* Zr₅SSe₉ (P3m1, #156), at 1.5 gigapascals: HSE06+D3 computed energy gap 0.8 eV